DFT results

Crystal; Symmetry; System; Method; Remark; Result
V4TaC5; I4/mmm; -; LDA; -; density of states within about 0.2 eV of the Fermi level 0.530 states/eV per atom
Pb2NbSnO6; P4/mmm, tetragonal; under 15 GPa; PBEsol; -; density of states within about 0.2 eV of the Fermi level 0.382 states/eV per atom
CoFeB; Ima2; -; PBE; -; "density of states within about 0.2 eV of the Fermi level 0.697 states/eV per atom; spin polarisation near the Fermi level -21.52 %; largest spin moment on one atom 1.989 μB"
A15 Nb3Pb; -; -; PBEsol; doubtful: the average over energy may be far from the value at the Fermi level itself, and can even change the other way; density of states within about 0.2 eV of the Fermi level 1.406 states/eV per atom
HfCoSi; F-43m, cubic; at the lattice parameters of VCoSi; WC; -; "density of states within about 0.2 eV of the Fermi level 1.662 states/eV per atom; mean Fermi velocity 1.731 10⁵ m/s; largest spin moment on one atom 0.001 μB"
HfZr3N4; Cmmm, orthorhombic; -0.8% (010) biaxial strain; PBE; -; "density of states within about 0.2 eV of the Fermi level 0.336 states/eV per atom; energy relative to the unstrained cell 3.122 meV/atom; mean in-plane stress, positive in tension -5.179 GPa"
MoTiS4; Cmmm, orthorhombic; -; PBEsol; -; density of states within about 0.2 eV of the Fermi level 0.673 states/eV per atom
magnesium peroxide; I41/amd, tetragonal; -; PBE; -; "density of states within about 0.2 eV of the Fermi level 1.726 states/eV per atom; energy relative to the Pa-3 structure 879.5 meV/atom"
ReVS4; P-6m2, hexagonal; -; PBE+D3(BJ); -; density of states within about 0.2 eV of the Fermi level 0.895 states/eV per atom
RhCo; R-3m, rhombohedral; -; rSCAN; -; "density of states within about 0.2 eV of the Fermi level 1.054 states/eV per atom; mean Fermi velocity 4.157 10⁵ m/s; spin polarisation near the Fermi level -61.96 %; largest spin moment on one atom 2.105 μB"
Ru2Ni2SiGe3; Pm, monoclinic; -; RPBE; doubtful; density of states within about 0.2 eV of the Fermi level 0.204 states/eV per atom
cadmium tin nitride; R3m, rhombohedral; -; LDA; -; density of states within about 0.2 eV of the Fermi level 0.142 states/eV per atom